| crystal | space group | functional | result |
|---|---|---|---|
| ScZr₂NiAg₂Al₃ | Amm2 | r2SCAN | unscreened Drude plasma frequency ħω_p 2.81 eV; smallest eigenvalue of the unscreened plasma frequency tensor 2.14 eV; lowest volume plasmon energy E_p 14.03 eV; plasmonic FOM (−Re ε/Im ε) at 633 nm 0.05; solar-weighted absorptance of an optically thick sample 44 %; daylight transmittance of a 10 nm film 26 % |
| MgIrPt₂ | Cmmm | r2SCAN | unscreened Drude plasma frequency ħω_p 7.26 eV; smallest eigenvalue of the unscreened plasma frequency tensor 6.40 eV; plasmonic FOM (−Re ε/Im ε) at 633 nm 0.57; solar-weighted absorptance of an optically thick sample 27 %; daylight transmittance of a 10 nm film 20 %; bandwidth of hyperbolic dispersion 0.00 eV |
| ScPd₄Au₃ | I4/mmm | r2SCAN | unscreened Drude plasma frequency ħω_p 3.60 eV; smallest eigenvalue of the unscreened plasma frequency tensor 3.50 eV; plasmonic FOM (−Re ε/Im ε) at 633 nm 0.16; solar-weighted absorptance of an optically thick sample 38 %; daylight transmittance of a 10 nm film 19 %; bandwidth of hyperbolic dispersion 0.00 eV |
| CaYPd | I4mm | r2SCAN | unscreened Drude plasma frequency ħω_p 4.30 eV; smallest eigenvalue of the unscreened plasma frequency tensor 4.25 eV; lowest volume plasmon energy E_p 10.06 eV; plasmonic FOM (−Re ε/Im ε) at 633 nm 0.96; solar-weighted absorptance of an optically thick sample 39 %; daylight transmittance of a 10 nm film 50 % |
| CaY₂Au₄Zn | R3̄m | r2SCAN | unscreened Drude plasma frequency ħω_p 4.49 eV; smallest eigenvalue of the unscreened plasma frequency tensor 4.42 eV; lowest volume plasmon energy E_p 11.96 eV; plasmonic FOM (−Re ε/Im ε) at 633 nm 0.68; solar-weighted absorptance of an optically thick sample 33 %; daylight transmittance of a 10 nm film 37 % |
| Mg₃HfPt₄ | Pmma | r2SCAN | unscreened Drude plasma frequency ħω_p 4.77 eV; smallest eigenvalue of the unscreened plasma frequency tensor 4.13 eV; lowest volume plasmon energy E_p 14.57 eV; plasmonic FOM (−Re ε/Im ε) at 633 nm 0.41; solar-weighted absorptance of an optically thick sample 35 %; daylight transmittance of a 10 nm film 24 % |
| BaIr2GeP | I4mm | r2SCAN | unscreened Drude plasma frequency ħω_p 3.63 eV; smallest eigenvalue of the unscreened plasma frequency tensor 2.79 eV; lowest volume plasmon energy E_p 0.89 eV; width of the transparent region above the plasmon frequency 0.00 eV; solar-weighted absorptance of an optically thick sample 56 %; daylight transmittance of a 10 nm film 31 % |
| BaPt₄Ge₄ | I4/m | r2SCAN | unscreened Drude plasma frequency ħω_p 2.64 eV; smallest eigenvalue of the unscreened plasma frequency tensor 2.52 eV; lowest volume plasmon energy E_p 12.90 eV; solar-weighted absorptance of an optically thick sample 51 %; daylight transmittance of a 10 nm film 21 %; bandwidth of hyperbolic dispersion 0.00 eV |
| Sc₄GeCBi | Cmcm | r2SCAN | unscreened Drude plasma frequency ħω_p 2.18 eV; smallest eigenvalue of the unscreened plasma frequency tensor 2.11 eV; lowest volume plasmon energy E_p 15.31 eV; solar-weighted absorptance of an optically thick sample 56 %; daylight transmittance of a 10 nm film 29 %; bandwidth of hyperbolic dispersion 0.00 eV |
| Mg₂Au₈Sn | Immm | r2SCAN | unscreened Drude plasma frequency ħω_p 5.80 eV; smallest eigenvalue of the unscreened plasma frequency tensor 4.81 eV; plasmonic FOM (−Re ε/Im ε) at 633 nm 0.87; solar-weighted absorptance of an optically thick sample 25 %; daylight transmittance of a 10 nm film 24 %; bandwidth of hyperbolic dispersion 0.00 eV |
| YSc₄Al₂ | R3̄m | r2SCAN | unscreened Drude plasma frequency ħω_p 1.86 eV; smallest eigenvalue of the unscreened plasma frequency tensor 1.45 eV; lowest volume plasmon energy E_p 13.52 eV; solar-weighted absorptance of an optically thick sample 45 %; daylight transmittance of a 10 nm film 23 %; bandwidth of hyperbolic dispersion 0.00 eV |
| SrLaPd₂As₂ | P3̄m1 | r2SCAN | unscreened Drude plasma frequency ħω_p 3.54 eV; smallest eigenvalue of the unscreened plasma frequency tensor 0.53 eV; lowest volume plasmon energy E_p 12.66 eV; solar-weighted absorptance of an optically thick sample 56 %; daylight transmittance of a 10 nm film 40 %; bandwidth of hyperbolic dispersion 0.52 eV |
| ZrNiZn | P6̄2m | r2SCAN | unscreened Drude plasma frequency ħω_p 3.75 eV; smallest eigenvalue of the unscreened plasma frequency tensor 3.18 eV; lowest volume plasmon energy E_p 15.04 eV; solar-weighted absorptance of an optically thick sample 41 %; daylight transmittance of a 10 nm film 16 %; bandwidth of hyperbolic dispersion 0.00 eV |
| Pd₄Cu₂Au₅ | C2/m | r2SCAN | unscreened Drude plasma frequency ħω_p 5.75 eV; smallest eigenvalue of the unscreened plasma frequency tensor 5.35 eV; plasmonic FOM (−Re ε/Im ε) at 633 nm 0.43; solar-weighted absorptance of an optically thick sample 35 %; daylight transmittance of a 10 nm film 28 %; bandwidth of hyperbolic dispersion 0.00 eV |
| CrFeCoSi | F4̄3m | r2SCAN | unscreened Drude plasma frequency ħω_p 2.34 eV; lowest volume plasmon energy E_p 21.77 eV; solar-weighted absorptance of an optically thick sample 48 %; daylight transmittance of a 10 nm film 18 %; average interband ε₂ between 800 and 2500 nm 25 |
| W₄MoCr₅ | P4/mmm | r2SCAN | unscreened Drude plasma frequency ħω_p 5.14 eV; smallest eigenvalue of the unscreened plasma frequency tensor 4.76 eV; lowest volume plasmon energy E_p 12.13 eV; solar-weighted absorptance of an optically thick sample 37 %; daylight transmittance of a 10 nm film 13 %; bandwidth of hyperbolic dispersion 0.00 eV |
| Mg₂Pt₃Ge | P6₃/mmc | r2SCAN | unscreened Drude plasma frequency ħω_p 4.21 eV; smallest eigenvalue of the unscreened plasma frequency tensor 3.36 eV; lowest volume plasmon energy E_p 16.18 eV; plasmonic FOM (−Re ε/Im ε) at 633 nm 0.16; solar-weighted absorptance of an optically thick sample 41 %; daylight transmittance of a 10 nm film 26 % |
| Cr₂AlB₂ | P4/mbm | r2SCAN | unscreened Drude plasma frequency ħω_p 3.42 eV; smallest eigenvalue of the unscreened plasma frequency tensor 2.11 eV; lowest volume plasmon energy E_p 23.88 eV; solar-weighted absorptance of an optically thick sample 47 %; daylight transmittance of a 10 nm film 17 %; bandwidth of hyperbolic dispersion 0.00 eV |
| Mg₂SbSe | R3̄m | r2SCAN | unscreened Drude plasma frequency ħω_p 4.66 eV; smallest eigenvalue of the unscreened plasma frequency tensor 0.57 eV; lowest volume plasmon energy E_p 15.75 eV; interband absorption onset energy 1.05 eV; plasmonic FOM (−Re ε/Im ε) at 633 nm 0.16; solar-weighted absorptance of an optically thick sample 53 % |
| Ba₂ThIrO₆ | Fm3̄m | r2SCAN | unscreened Drude plasma frequency ħω_p 1.86 eV; lowest volume plasmon energy E_p 0.85 eV; width of the transparent region above the plasmon frequency 1.89 eV; solar-weighted absorptance of an optically thick sample 83 %; daylight transmittance of a 10 nm film 91 %; average interband ε₂ between 800 and 2500 nm 0.02 |
| Ti₁₀Ge₃Si₃ | P6̄2m | r2SCAN | unscreened Drude plasma frequency ħω_p 2.39 eV; smallest eigenvalue of the unscreened plasma frequency tensor 2.11 eV; lowest volume plasmon energy E_p 18.40 eV; solar-weighted absorptance of an optically thick sample 46 %; daylight transmittance of a 10 nm film 24 %; bandwidth of hyperbolic dispersion 0.00 eV |
| Nb₁₀Ge₆N | P3̄1m | r2SCAN | unscreened Drude plasma frequency ħω_p 3.14 eV; smallest eigenvalue of the unscreened plasma frequency tensor 2.94 eV; lowest volume plasmon energy E_p 20.21 eV; plasmonic FOM (−Re ε/Im ε) at 633 nm 0.07; solar-weighted absorptance of an optically thick sample 41 %; daylight transmittance of a 10 nm film 22 % |
| BaAgAuSb₂ | P4/nmm | r2SCAN+rVV10 | unscreened Drude plasma frequency ħω_p 4.06 eV; smallest eigenvalue of the unscreened plasma frequency tensor 2.70 eV; lowest volume plasmon energy E_p 11.27 eV; solar-weighted absorptance of an optically thick sample 51 %; daylight transmittance of a 10 nm film 30 %; bandwidth of hyperbolic dispersion 0.00 eV |
| Ag₁₂Zn₃In | P4/mmm | r2SCAN | unscreened Drude plasma frequency ħω_p 7.57 eV; smallest eigenvalue of the unscreened plasma frequency tensor 7.04 eV; plasmonic FOM (−Re ε/Im ε) at 633 nm 2.4; solar-weighted absorptance of an optically thick sample 14 %; daylight transmittance of a 10 nm film 38 %; bandwidth of hyperbolic dispersion 0.00 eV |